Calculated properties

When the reaction O-H* + WCl5 → O-WCl4* + HCl (first ligand exchange) on hydroxylated monoclinic HfO₂(1̄11) surface with terminal and bridging OH densities of 2.3 and 2.3 nm⁻², respectively (1.31 nm² cell) is calculated with rev-vdW-DF2//r2SCAN+rVV10 (remark: not checked against measurements; other bonds change too), the adsorption energy before reaction (negative if bound) is -2.88 eV. We ran r2SCAN on HSE06 geometries on Y incorporated on the Ge sublattice in rutile germanium oxide (charge +1, spin 1, about C2v symmetry, nucleus: Ge with 6 O at 1.88 to 1.92 Å, 4.3 Å from the atom with the most spin, mean of 4 alike) and found that its germanium-73 quadrupole coupling constant (QCC) is 15.8 MHz and its N↑ − N↓ in the atom's Voronoi cell is -0.001 electrons. We ran DFT (PBEsol) on Clᵢ diffusion in zinc-blende gallium antimonide in F4̄3m (path: the lowest for long-range travel, charge -1) (remark: a rival form or path lies close; not checked against measurements) and found that its activation volume for migration (positive when the barrier increases with pressure) is -0.3 Å3, its strain derivative of the migration barrier for biaxial strain in the (001) plane (tensile positive) is 1 meV/%, its min. dE_m/dε over orientations (uniaxial stress ∥ [110], tensile ε > 0) is -47 meV/% and its maximum strain derivative of the migration barrier over orientations, uniaxial stress along [110] (tensile strain positive) is 48 meV/%. When the HfSi(210) surface reaction SiHI₂* → SiHI* + I* (Si-terminated slab, cell edges b < c < a) is calculated with r2SCAN+rVV10//rev-vdW-DF2 (remark: not checked against measurements; an adsorbate has partly split), the reaction energy at infinite separation of the adsorbed species is -0.30 eV. When As incorporated on the Si sublattice in beta-silicon nitride (charge -3, As relaxed off the site, like an interstitial beside a vacancy, no free-carrier scattering, 1e20 defects/cm³) is calculated with PBEsol (partly with r2SCAN force constants) + T-matrix and Boltzmann transport (remark: the same calculation in r2SCAN missed its lab check on dopants that give free carriers; this method makes the pure crystal's conductivity far too high), the mean phonon-defect scattering rate τ⁻¹ at 2 THz from the mass perturbation VM alone is 0.51 ns⁻¹, the mean phonon-defect scattering rate τ⁻¹ at 3 THz from the mass perturbation VM alone is 3.8 ns⁻¹, the mean phonon-defect scattering rate τ⁻¹ at 4 THz from the mass perturbation VM alone is 12 ns⁻¹, the mean phonon-defect scattering rate τ⁻¹ at 6 THz from the mass perturbation VM alone is 95 ns⁻¹, the mean phonon-defect scattering rate τ⁻¹ at 8 THz from the mass perturbation VM alone is 65 ns⁻¹ and the mean phonon-defect scattering rate τ⁻¹ at 12 THz from the mass perturbation VM alone is 49 ns⁻¹. When ZrF₄* + AlH₂* → AlH₂F* + ZrF₃* over Al-terminated ZrAl₃(110) in the D0_23 structure is calculated with r2SCAN+rVV10//rev-vdW-DF2 (remark: this method puts whole depositions too far uphill), the reaction energy at infinite separation of the adsorbed species is 0.50 eV. We ran ωB97M-V//r2SCAN+rVV10 on the reaction O-GaEt2* → O-Ga(CH2CH2)* + C2H6 (hydrogen transfer between ligands; following O-H* + GaEt3 → O-GaEt2* + C2H6; the grafted Ga is bonded to one O and one OH of the surface) on hydroxylated (101) surface of α-cristobalite SiO₂, 4.9 OH nm⁻², all single silanols (1.63 nm² cell) (remark: not checked against measurements) and found that its energy change of reaction, final state = separated products is 2.46 eV. We ran harmonic transition-state theory on optB88-vdW//rev-vdW-DF2 on the reaction AlH(N(CH3)2)2* → Al(N(CH3)2)2* + H* on Al-terminated NiAl(100) (remark: the same calculation in rev-vdW-DF2 missed its lab check on barriers) and found that its decadic logarithm of the forward rate coefficient in s⁻¹ at 200 °C is 7.0, its decadic logarithm of the forward rate coefficient in s⁻¹ at 300 °C is 8.1, its decadic logarithm of the forward rate coefficient in s⁻¹ at 400 °C is 8.9, its log10 of the reverse reaction rate per site in s⁻¹ at unit coverages and 300 °C is 9.1 and its log10 of the reactive uptake coefficient per gas-surface collision at T = 300 °C is 0.0. We ran transition-state theory with Eckart tunneling on PW6B95-D3(BJ)//ωB97X-D3(BJ) on VOCl₃ + HCOOH → VO(HCOO)Cl₂ + HCl (gas-phase protonolysis) (remark: the same calculation in ωB97M-V missed its lab check on rates) and found that its log₁₀[k∞(100 °C)/(cm³ molec⁻¹ s⁻¹)] is -19.3, its log₁₀[k∞(200 °C)/(cm³ molec⁻¹ s⁻¹)] is -18.3, its log₁₀[k∞(300 °C)/(cm³ molec⁻¹ s⁻¹)] is -17.6 and its log₁₀[k∞(400 °C)/(cm³ molec⁻¹ s⁻¹)] is -17.1. When Ir incorporated on the Al sublattice in w-aluminum nitride (net spin 3 μB at charge -1 and 2 μB at charge -2) is calculated with DD-r2SCAN (remark: the carrier changes its orbital on the way; such barriers missed their lab check, and real ones can be far lower), the Eb (Marcus), electron capture, q = -1 is 0.15 eV. We ran HSE06 hybrid DFT on Ta in an interstitial position in alpha-aluminium oxide in R3̄c (net spin 2 μB at charge -1 and 1 μB at charge -2, in a metastable form at charge -2) (remark: one charge is never the lowest (negative U); the spin is unsure) and found that its offset ΔQ of the potential energy curve minima for charge states -1 and -2 is 1.67 amu^½ Å and its largest atomic displacement between the -1 and -2 charge states is 0.14 Å. When the reaction TiBr₄(g) + 4 SiH₃CH₃(g) → TiSi₂(s) + 2 SiBr₂(g) + 4 H₂(g) + 4 CH₄(g), per TiBr₄ consumed is calculated with ωB97M-V with measured sublimation enthalpies and rev-vdW-DF2's formation energy of the solid (remark: this method missed its lab check), the ΔH(298 K) of reaction is 0.73 eV. We ran LAK on r2SCAN geometries on an In atom (bonded to 4 O; 3.89 Å from the defect) at an O vacancy holding one H (charge -1; as H on metal; the missing O was bonded to 3 In and 1 Zn; nearest metals In at 1.7 Å, Zn at 1.7 Å, In at 2.1 Å, In at 2.5 Å and Ga at 3.6 Å) in non-crystalline InGaZnO₄ (remark: such values missed their lab check, which had only other elements; a learned potential made the glass; it may ionize in a larger cell; metals trap two of the electrons, and in HSE06 such forms are almost never as stable as charge +1) and found that its ¹¹⁵In quadrupole coupling C_Q (eQV_zz/h) is 186 MHz. We ran CCSD(T)//ωB97X-D3(BJ) on the gas-phase dissociative ionization e⁻ + Sc(OH)(OEt)2 → Sc(OEt)2 + OH⁺ + 2 e⁻ (remark: not checked against measurements) and found that its thermochemical threshold at 0 K is 18.41 eV. We ran HISS on N on O's site next to a vacancy of Zn in wurtzite ZnO in P63mc (net spin 1 μB at charge +2 and 2 μB at charge +1) (remark: one charge is never the lowest (negative U); the same atoms are lower as another defect; it has rearranged away from the named sites; this method missed its lab check) and found that its trap level Et − Ev (2+/1+) is 1.95 eV and its trap depth Ec − Et (2+/1+) is 1.51 eV. We ran BEEF-vdW on rev-vdW-DF2 geometries on an ordered monolayer of the thiol C6H5F9S (R-SH → RS* + H*, R = 1H,1H,2H,2H-perfluorohexyl, H* on a surface anion) on bare monoclinic ZrO2(-111) (remark: this kind of calculation missed its lab check; at one density or more, protons moved, so the layer isn't quite the equation's product) and found that its energetically most favourable coverage on a per-molecule basis, of 2.25 and 3.38 is 2.25 molecules/nm². When a Ga antisite on the As site adjacent to an As-site vacancy in zinc-blende gallium(III) arsenide in F4̄3m (charge 0, spin 1/2, about C1 symmetry, nucleus: Ga with 3 As at 2.47 to 2.50 Å and 1 Ga at 2.58 Å, 2.58 Å from the atom with the most spin) is calculated with DD-PBE0 on HSE06 geometries (remark: the isotropic part lacks core polarization), the gallium-69 contact hyperfine constant is 437 MHz and the ⁶⁹Ga anisotropic hyperfine parameter b (A∥ = a + 2b) is 29.9 MHz. When an O atom (bonded to 2 In and 2 Zn; 3.69 Å from the defect) at an O vacancy (charge 0; the missing O was bonded to 4 Zn; nearest metals Zn at 1.7 Å, Zn at 1.7 Å, Zn at 1.8 Å, Zn at 2.4 Å and Zn at 3.2 Å) in amorphous ternary oxide containing indium and zinc in a mole ratio of 1 to 5 is calculated with r2SCAN meta-GGA (remark: not checked against measurements; a learned potential made the glass; with the core hole its sign may differ), the O 1s binding energy shift in the initial-state approximation, relative to the O mean in the pristine film is 0.50 eV and the defect-induced initial-state shift in the O 1s binding energy of the same atom is -0.15 eV. We ran HSE06 hybrid DFT on Cd incorporated on the Ga sublattice adjacent to S incorporated on the P sublattice in 3C-gallium(III) phosphide (in its lowest form at each charge) (remark: not checked against measurements) and found that its relaxation volume ΔV_rel of the 0 charge state is 9.3 Å3, its biaxial strain coefficient of the formation energy, (001) plane, tensile strain positive, charge state q = 0 is -58 meV/%, its lowest slope of formation energy vs. tensile strain among defect orientations, uniaxial stress along [110], charge 0 is -31 meV/% and its strain derivative of the defect formation energy for uniaxial stress along [110] (tensile strain positive), charge state 0, maximum over defect orientations is -26 meV/%. When the band of the antisymmetric deformation of CH3 bonded to O (mixed with the antisymmetric deformation of CH3 bonded to C; umbrella of CH3 bonded to O; 2 modes per cell) at the reacting site after the step Si-H* + Hf(MeCp)2Me(OMe) → Si-Hf(MeCp)2(OMe)* + CH4 on H-terminated Si(100)-(2×1) (one H per dimer atom) (1.2 nm² cell) is calculated with r2SCAN+rVV10 (remark: the product may have lower forms), the harmonic vibrational frequency (intensity-weighted average) is 1464 cm^-1 and the harmonic freq. (deuterated, H → D) is 1053 cm^-1. We ran PW6B95-D3(BJ)//ωB97X-D3(BJ) on the exchange reaction InCl₃(g) + BBr₃(g) → InBrCl₂(g) + BBr₂Cl(g) (remark: not checked against measurements) and found that its enthalpy change of the reaction at 298 K is -30.7 kJ/mol. When the reaction Sc* + Ga(CH3)3(g) → [1 Ga in Sc's place]* + Sc(CH3)3(g) at a top Sc atom (originally bonded to 5 O) on clean Sc₂O₃(111) surface of the bixbyite phase (1.67 nm² cell) is calculated with rev-vdW-DF2//r2SCAN+rVV10 (remark: not checked against measurements), the conversion reaction energy is 5.26 eV. When Ar at the Σ11 (332)[1-10] symmetric tilt grain boundary in bcc Mo (one solute atom per 0.93 nm²) is calculated with r2SCAN meta-GGA (remark: not checked against measurements), the segregation energy to the free surface, referenced to a substitutional solute in bulk Mo, without solute migration to another surface site after cleavage (negative favours segregation) is -7.38 eV. We ran r2SCAN meta-GGA on an O atom (bonded to 2 In and 1 Zn; 3.59 Å from the defect) at an O vacancy holding two H (charge +2; as one H on metal and a hydroxyl; the missing O was bonded to 3 In; nearest metals In at 2.0 Å, In at 2.3 Å, In at 2.7 Å, Zn at 2.8 Å and In at 3.5 Å) in amorphous ternary oxide containing indium and zinc in a mole ratio of 5 to 1 (remark: such values missed their lab check; a learned potential made the glass) and found that its oxygen-17 quadrupolar coupling C_Q is 3.68 MHz and its asymmetry parameter of the nuclear quadrupole interaction is 0.15.